Calculated properties

- 4H-CSi (space group P6₃mc, No. 186), complex of a substitutional vanadium impurity at the Si site and a F interstitial defect, 4H polytype, charge +1, spin 1/2, on the quasi-cubic site of Si, about C1 symmetry, nucleus: V with 1 F at 1.85 Å, 4 C at 1.91 to 2.14 Å and 3 Si at 2.52 to 2.57 Å, part of the defect and with the most spin: r2SCAN on HSE06 geometries (remark: transition-metal guests' couplings missed their lab check; the orbital term is left out, and may be large) Fermi contact contribution to the ⁵¹V hyperfine coupling -55.2 MHz, ⁵¹V anisotropic hyperfine coupling constant b (A_∥ = A_iso + 2b) -77.4 MHz
- anatase TiO2 (space group I41/amd), vanadium (V, which isn't a vacancy) on Ti's site, charge 0, spin 1/2, about Cs symmetry, nucleus: V with 6 O at 1.77 to 2.08 Å, part of the defect and with the most spin: HSE06 (remark: transition-metal guests' couplings missed their lab check; the orbital term is left out, and may be large) Fermi contact contribution to the ⁵¹V hyperfine coupling -131 MHz, ⁵¹V anisotropic hyperfine coupling constant b (A_∥ = A_iso + 2b) -112 MHz
- baddeleyite-type HfO₂, substitutional vanadium impurity at the Hf site, charge -1, spin 1, about C1 symmetry, nucleus: V with 7 O at 2.02 to 2.30 Å, part of the defect and with the most spin: HSE06 (remark: transition-metal guests' couplings missed their lab check; the orbital term is left out, and may be large) Fermi contact contribution to the ⁵¹V hyperfine coupling -141 MHz, ⁵¹V anisotropic hyperfine coupling constant b (A_∥ = A_iso + 2b) 22.3 MHz